| Crystal | System | Theory | Remark | ¹⁷O C_Q [MHz] |
|---|---|---|---|---|
| amorphous InGaZnO4 with a low mass density of 4.75 g cm⁻³ | O atom (bonded to 2 In, 1 Ga and 1 Zn at 1.91 to 2.60 Å), melt-quench model no. 7, without defects | r²SCAN with semicore states | such values missed their lab check; a learned potential made the glass | 5.05 |